YPd₂Zn₃ (space group #191) by DFT (PBEsol) → formation energy -0.65 eV per atom
KNaSrCaI₆ (space group #146), +2% uniaxial strain along [11-20] by r2SCAN meta-GGA → volume 44.2 Å³ per atom
Ca₂LaNaSe₄ (space group #65) by r2SCAN meta-GGA → volume 27.3 Å³ per atom
PdFe15 (space group Pm-3m) by MACE-MPA-0 (machine-learned potential) → longitudinal speed of sound in a polycrystal 6.099 km/s, transverse speed of sound in a polycrystal 3.262 km/s, elastic Debye temperature 471.9 K
RbFeGaF₆ (space group #149), +2.4% shear strain between [0001] and [1-100] by DFT (PBEsol) → magnetic moment 0.44 μB per atom
Bi₄P₂Se₃ (space group #164) by HSE06+D3 → calculated smallest direct gap 0.719 eV
Nb3Mo2Cu (space group P4/mmm) by HSE06 hybrid DFT → bulk modulus 198 GPa
Al₂PbZrO₆ (space group #146) by SevenNet-l3i5+D3(BJ) (machine-learned potential) → formation energy -2.66 eV per atom
W3S2Se4 (space group P3m1), +0.5% uniaxial strain along [11-20] by rev-vdW-DF2 → volume 20.4 Å³ per atom
epsilon-niobium(III) nitride (space group #194) by r2SCAN meta-GGA → lattice constant a 2.981 Å, lattice constant c 11.24 Å, density 8.205 g/cm³, mean distance to the nearest neighbour 2.213 Å, shortest distance from N to its first shell of neighbours 2.204 Å, longest distance from N to its first shell of neighbours 2.241 Å; vs experiment: a = 2.96, c = 11.27 Å (hexagonal); NbN (hexagonal): density 8.4 g/cm³
Zr2TiPtS8 (space group P2/m), +2.4% uniaxial strain along [010] by rev-vdW-DF2 → volume 20.9 Å³ per atom
PuCd₃ (space group #221) by DFT-LDA (remark: not the ground state) → volume 22.9 Å³ per atom
Y₂SeO₆ (space group #121), -2% biaxial strain in the (110) plane by PET-MAD-S 1.6 (machine-learned potential) → volume 13.2 Å³ per atom
pyrite-type tin(IV) oxide by revTPSS → electron effective mass 0.14 electron masses; vs experiment: SnO2 (P42/mnm): electron mass 0.3 m_e (density-of-states)
CsCl-type CuZr by DFT-LDA (remark: doubtful: it includes the strain energy of another functional's geometry) → formation energy -0.12 eV per atom
CrAsS₄ (space group #12), started as C2/m (form 2) by PBEsol+SOC → density of states within about 0.2 eV of the Fermi level 0.486 states/eV per atom, largest spin moment on one atom 2.379 μB, largest orbital moment on one atom, in size 0.022 μB